Calculated properties

[r2SCAN+rVV10//rev-vdW-DF2] the reaction cyclo[C(CH3)N(CH3)SiN(CH3)]* → SiN(C(CH3)(NCH3))(CH3)* on Ni/Si-terminated NiSi(010) (axes b < a < c) (remark: the same calculation in rev-vdW-DF2 missed its lab check): activation energy (Ea) relative to the adsorbed reactant state = 0.19 eV
[PBEsol on HSE06+D3(BJ) geometries] non-crystalline Al2O3 on top of a single WSe2 monolayer, O dangling bond (backed by two Al) (charge -1; 1.5 Å into the amorphous Al2O3 from the interface; nearest its centre are O at 0.0 Å, Al at 1.7 Å and Al at 1.7 Å) in a stack (remark: atoms' shifts narrowly missed their lab check; one small model of the interface): change in initial-state O 1s binding energy caused by the defect at one atom 0.0 Å from its centre = -3.24 eV, initial-state ΔBE(Al 2p) due to the defect (single atom, lower ΔBE of 2 site types 1.7 Å from defect center) = -1.31 eV, defect-induced ΔEB(Al 2p) (initial state, one atom 1.7 Å from the defect center, higher of 2 distinct values there) = -1.11 eV, change in initial-state O 1s binding energy caused by the defect at one atom 2.7 Å from its centre = -0.60 eV, initial-state ΔBE(O 1s) due to the defect (single atom, lower ΔBE of 2 site types 2.8 Å from defect center) = -0.67 eV, defect-induced ΔEB(O 1s) (initial state, one atom 2.8 Å from the defect center, higher of 2 distinct values there) = -0.44 eV
[HSE06 on r2SCAN+rVV10 geometries] AlN:Hf with compensating cation vacancies, layered hexagonal with the layers fixed flat, cation-site fractions 6.25% Hf and 2.08% vacant, wz (0001) in-plane lattice, ε∥ = +2%, 1 SQS, Al44Hf3N48 (remark: not checked against measurements): highest occupied level with respect to that of the wurtzite film, using the anions for alignment = 0.14 eV, conduction-band edge referenced to that of the wurtzite film, with anion-site alignment = 0.31 eV
[HSE06 on r2SCAN+rVV10 geometries] SnS-type PbSnSSe monolayer with Sn and Se on top and Pb and S on the bottom, optimized from a polar starting geometry (remark: not checked against measurements): valence band edge with respect to the vacuum above, at 0.84 of the distance from Γ to X = -4.769 eV, CBM energy at 0.84 of the distance from Γ to Y, referenced to the top-surface vacuum level = -3.185 eV
[r2SCAN on HSE06 geometries] boron nitride (BN) in F-43m, Mn-on-B substitution (MnB), charge +2, spin 1, about Td symmetry, nucleus: N with 3 B at 1.58 Å and 1 Mn at 1.73 Å, 1.73 Å from the atom with the most spin, mean of 4 alike: ¹⁴N nuclear quadrupole coupling constant = 0.95 MHz, net spin within the atom's Voronoi cell = -0.022 electrons
[DFT-r2SCAN] C in Fd-3m, Rh on C's site, charge +1 (remark: such values missed their lab check; one k-point can split like atoms by about 0.3 eV): initial-state C 1s BE shift vs. the perfect crystal (avg. of 4 atoms, 1.8 Å from defect center) = 0.72 eV, initial-state C 1s BE shift vs. the perfect crystal (avg. of 11 atoms, 2.6 Å from defect center) = 0.90 eV
[G0W0@ωB97X-D3(BJ)//ωB97X-D3(BJ)] gaseous InH2(NMe3), name: dihydrido(trimethylamine)indium (remark: not checked against measurements): IE of occupied level 7, numbered from the top with degenerate levels merged = 13.8 eV, IE of occupied level 8, numbered from the top with degenerate levels merged = 14.1 eV, IE of occupied level 9, numbered from the top with degenerate levels merged = 14.9 eV, IE of occupied level 10, numbered from the top with degenerate levels merged = 16.8 eV, IE of occupied level 11, numbered from the top with degenerate levels merged = 17.2 eV, IE of occupied level 12, numbered from the top with degenerate levels merged = 20.6 eV
[harmonic transition-state theory on optB88-vdW//rev-vdW-DF2] reaction Al(Me-amd)Cl* → AlCl* + Me-amd* on Al-terminated NiAl(100), Me-amd: N,N'-dimethylacetamidinate (remark: the same calculation in rev-vdW-DF2 missed its lab check on barriers; a lower minimum than the products' lies just after the saddle): 300 °C reverse rate constant per site at unit coverages, log10(k/s⁻¹) = 5.8
[RPBE//rev-vdW-DF2] the reaction CCHCHCHCHC* → 2 CHCHC* on Si/Ti-terminated C54-TiSi2(131) (axes a < b < c): activation energy (Ea) relative to the adsorbed reactant state = 1.14 eV
[ωB97M-V//ωB97X-D3(BJ)] gas-phase dissociation Cr(CO)4(PMe3)⁺ → Cr(CO)4 + PMe3⁺ (remark: not checked against measurements; far from the other functionals; the double hybrid and the other functionals disagree; a ground state's spin is unsure): energy of dissociation at 0 K = 3.14 eV
[HSE06 on r2SCAN geometries] non-crystalline Ga-Zn oxide of metal composition Ga:Zn = 2:1, Ga atom (bonded to 5 O; 3.87 Å from the defect) at an O vacancy holding one H (charge -1; as H on metal; the missing O was bonded to 2 Ga and 1 Zn; nearest metals Ga at 1.6 Å, Zn at 1.8 Å, Ga at 3.1 Å, Zn at 3.4 Å and Ga at 3.5 Å) (remark: such values missed their lab check; a learned potential made the glass; metals trap two of the electrons): ⁷¹Ga quadrupolar coupling constant C_Q = -13.6 MHz
[PBE0-D3(BJ)/SMD//B3LYP-D4] solution reaction H2O2 + Si(OH)3(NHSi(OH)3) → Si(OH)3(NH2) + Si(OH)3(OOH) (solvent: water), 1 molar in pure water, molecules treated as undissociated, explicit solvent omitted (remark: checked against only a few measurements): free-energy change ΔG from reactants to products at 25 °C = -12.1 kJ/mol